DFT results

[DFT (r2SCAN)] CuSbSe (No. 198): states at the Fermi level per eV per atom of its element (Cu 3d) = 0.21, states at the Fermi level per eV per atom of its element (Sb 5s) = 0.024, states at the Fermi level per eV per atom of its element (Sb 5p) = 0.94, states at the Fermi level per eV per atom of its element (Se 4p) = 0.24
[r²SCAN+rVV10] Ba3Hf2S7 (No. 65): field gradient Vzz (Hf) = 9.43 ×10²¹ V/m², field gradient's asymmetry (Hf) = 0.04, quadrupole coupling size (Hf) = 768 MHz, highest NQR line (Hf) = 165 MHz
[DFT (r2SCAN)] NaClO2 (C2/c): bulk modulus = 28 GPa
[r²SCAN+U] Li4NiCo3(PO4)4 (Pm): mean spins with what they induce (Ni) = 2 μB